Computed values

bare Cu(111), surface Cu atom (bonded to 9 Cu, and to O of the adsorbate; level with the adsorbate-free surface's top heavy atom; one of 3 alike) beside intact adsorbed SO2, coverage 1.14 per nm² | RPBE ΔSCF on r2SCAN+rVV10 geometries | Cu 2p3/2 core-electron binding energy (CEBE) from E_F on a scale anchored to one measured line 932.49 eV | Cu 2p3/2 chemical shift referenced to the substrate's own Cu 2p3/2 line -0.32 eV